| Compound | Symmetry | Theory | Remark | Result |
|---|---|---|---|---|
| RbGa3F8 | P2/m | hybrid DFT (HSE06) | - | calculated least direct gap 6.48 eV; calculated band gap with spin-orbit coupling 6.39 eV |
| Ba₃NP | Pnma, no. 62 | hybrid DFT (HSE06) | - | calculated least direct gap 0.95 eV; calculated band gap with spin-orbit coupling 0.95 eV |
| KMg₃O₁₅Sb₃Ti₂ | P3̄, no. 147 | hybrid DFT (HSE06) | - | calculated least direct gap 4.81 eV |
| CsMgPrTe₃ | Cmcm, no. 63 | hybrid DFT (HSE06) | 4f levels left out | calculated least direct gap 2.41 eV |
| Ba₂BiInS₄Se | Cmc2₁, no. 36 | r²SCAN+rVV10 | - | calculated least direct gap 2.30 eV |
| La2ZnRhO6 | P21/c | hybrid DFT (HSE06) | - | calculated least direct gap 1.57 eV |
| AgNdTe₄Th | P2/m, no. 10 | r²SCAN+rVV10 | 4f levels left out | calculated least direct gap 1.54 eV; calculated band gap with spin-orbit coupling 1.09 eV |
| NaCa3CoO6 | C2/c | hybrid DFT (HSE06) | - | calculated least direct gap 1.99 eV |